Simulation summary

Formula & Space group & System & Method & Remark & Result \\
\hline
monoclinic zirconium(IV) oxide & - & Hf substituting for Zr adjacent to Ti substituting for Zr (HfZr–TiZr), charge -1, spin 1/2, about C1 symmetry, nucleus: Zr with 7 O at 2.06 to 2.29 Å, 3.43 Å from the atom with the most spin & HSE06 & not checked against measurements & C$_Q$(⁹¹Zr) -20.2 MHz; quadrupole asymmetry parameter 0.39 \\
HfZrO4 & Pc & Al on Hf's site next to interstitial H, polar orthorhombic phase, Hf and Zr in alternate (001) planes, charge +1, spin 1/2, about C1 symmetry, nucleus: Zr with 7 O at 2.04 to 2.29 Å, 2.28 Å from the atom with the most spin & r2SCAN on HSE06 geometries & a lower, rearranged state exists & C$_Q$(⁹¹Zr) -32.8 MHz; atomic spin population (Voronoi partitioning) -0.009 electrons \\